Simulation summary

According to RPBE//r2SCAN+rVV10, the reaction O-SnBr3* + H2O → O-SnBr2(OH)* + HBr (co-reactant's ligand exchange; following O-H* + SnBr4 → O-SnBr3* + HBr; the grafted Sn is bonded to three O of the surface) on amorphous InGaZnO4 with 6.9 OH groups per square nanometer (1.16 nm² cell) (remark: r2SCAN+rVV10 missed its lab check on barriers; a lower path may exist; one patch of a glass that a learned potential made; other bonds change too; the barrier may be largely the molecule's release from another site; the saddle may be that of another motion) has a ΔE‡ (largest minimum-to-saddle-point energy rise) of 1.54 eV, a saddle-point energy relative to the separated reactants of 0.92 eV, a reverse barrier relative to an intermediate state of 0.63 eV and an Ea,overall incl. desorption (largest energy increase from any state to a later one) of 1.54 eV.
According to rev-vdW-DF2//r2SCAN+rVV10, the reaction Ga(C2H5)3(g) → Ga(C2H5)2* + C2H5* (dissociative adsorption; Ga(C2H5)2 goes to the Sb atom and C2H5 to the Ga atom) at two bonded surface atoms (bare Ga and bare Sb) on clean GaSb (110) facet (1.58 nm² cell) (remark: r2SCAN+rVV10 missed its lab check on barriers) has an activation barrier relative to the adsorbed state of 0.37 eV, a saddle-point energy relative to the separated reactants of -0.60 eV, a reverse barrier height Eb,rev of 0.58 eV and a ΔE‡_overall, largest rise from any state to a subsequent one of 0.37 eV.
According to r2SCAN+rVV10, the etch step HBr(g) → Br (on 3 Ti) + H (on 3 Ti) (HBr breaking its H-Br bond) on clean TiN(111), Ti-terminated (0.93 nm² cell) (remark: not checked against measurements; no saddle was found; r2SCAN+rVV10's magnetism here may be an artefact) has a ΔE‡ relative to the initial state of 0.00 eV.
At the RPBE//r2SCAN+rVV10 level, the etch step (*O)3Si(OH) + HF(g) + NH3(g) → (*O)2SiF(OH) + *OH + NH3(g) (HF breaking the Si-O back bond, with NH3 as the proton's relay) on a-SiO2 surface, OH coverage 4.1 nm⁻² (at a site where one Si atom starts bonded to O at 1.59, O at 1.61, O at 1.64, O at 1.65 Å, 1.45 nm² cell) (remark: r2SCAN+rVV10 missed its lab check on barriers; one patch of a glass that a learned potential made; one site of one small amorphous model; the surface is metastable, as it has a lower form) shows an activation barrier relative to the adsorbed state of 1.10 eV, a transition-state energy vs. reactants at infinite separation of -0.10 eV, an ETS − E_products(ads) of 1.54 eV and an Ea,overall (largest rise from any state to a later one, incl. desorption) of 1.10 eV.
According to rev-vdW-DF2 on r2SCAN+rVV10 geometries, the reaction Ge-Ge + H2O → Ge-OH + H-Ge of one molecule with one Ge-Ge bond in a-GeSe (at one 2.56 Å bond picked as typical, with the attacked Ge bonded to 1 Se and 2 Ge, and the leaving Ge to 1 Se and 3 Ge at angles of 98°, 128° and 132° to the bond) (remark: barely checked against measurements; a learned potential made the glass; other bonds change too; probably about 0.2 eV too low, to judge by coupled cluster on molecules; includes the molecule's move from another atom, where it may react more easily; the attacked bond doesn't fully break) has an ETS − E(lowest state of the molecule beside the bond) of 1.77 eV.
At the RPBE//r2SCAN+rVV10 level, the etch step *In + *PH2 + HF(g) → *In-F + PH3(g) (HF turning PH2 into PH3; once the site has reacted with 2 HF) on bare (110) surface of InP (1.47 nm² cell) (remark: not checked against measurements; a higher saddle may lie on the way; the saddle covers only a later part of the step) shows an activation barrier relative to the adsorbed reactants of 0.58 eV and a relative TS energy (separated reactants = 0) of 0.16 eV.
According to HSE06-D3(BJ)//r2SCAN+rVV10, the reaction O-H* + Ti(OMe)4 → O-Ti(OMe)3* + MeOH (first ligand exchange) on (0001) surface of α-Al2O3, hydroxylated with 15.3 bridging OH per nm² (1.37 nm² cell) (remark: r2SCAN+rVV10 missed its lab check on barriers; a higher saddle may lie on the way) has an energy barrier relative to the adsorbed reactants of 0.68 eV, a relative energy of the TS (separated reactants = 0) of -0.77 eV, a transition-state energy relative to the adsorbed products of 0.92 eV and an overall ΔE‡ including the desorption step (greatest rise from any state to any that follows it) of 0.76 eV.
At the r2SCAN+rVV10 level, the reaction B(CH3)3(g) → B(CH3)2* + CH3* (dissociative adsorption; the two halves go to the two atoms of one dimer) at whichever two nearby dimer atoms give the lowest path (bare Si and bare Si) on clean silicon (001) surface with the 2×1 reconstruction (2.36 nm² cell) (remark: this method missed its lab check on barriers) shows an energy barrier relative to the adsorbed reactants of 0.19 eV, a relative energy of the TS (separated reactants = 0) of -0.42 eV, an energy barrier in the reverse direction of 1.75 eV and an effective activation barrier E_eff (maximum height of any state above any preceding state) of 0.19 eV.